First-principles data

We ran rev-vdW-DF2 on the reaction NCCN* → 2 CN* on Ru(10-15) (remark: this method missed its lab check) and found that its intrinsic activation energy of the surface step, from the adsorbed reactant is 0.21 eV.
We ran optB88-vdW//rev-vdW-DF2 on MoCl$_5$(ads) → MoCl$_4$(ads) + Cl(ads) on tetragonal MoSi$_2$(112) (Si termination, Si precoverage 16.9 nm⁻²) (periodic surface cell of 1.24 square nanometres) (remark: the same calculation in rev-vdW-DF2 missed its lab check on clean surfaces' barriers; the surface itself rearranges; the layer rearranges into a lower form than its reference; the layer has a lower arrangement that the search missed; counts from the reactant's rearranged layer; the top may be too high, as its layer is in a higher form than the reactant's) and found that its intrinsic activation energy of the surface step, from the adsorbed reactant is 0.50 eV.
We ran optB88-vdW//rev-vdW-DF2 on Cl atom transfer from adsorbed SiClI$_2$ to the Si-terminated NiSi$_2$(111) surface, leaving SiI$_2$* (remark: the same calculation in rev-vdW-DF2 missed its lab check; a reactant or product has no intact minimum) and found that its intrinsic activation energy of the surface step, from the adsorbed reactant is 0.72 eV.
We ran optB88-vdW//rev-vdW-DF2 on the reaction CH3CHNC(CH3)NC(CH2)CH3* → CH3C(CH2)NC(CH3)NCCH3* + H* on Ni-terminated δ-Ni2Si(100) (axes b < a < c) (remark: the same calculation in rev-vdW-DF2 missed its lab check) and found that its intrinsic activation energy of the surface step, from the adsorbed reactant is 1.14 eV and its E$_a$,app (from the gas-phase reactant) is -1.94 eV.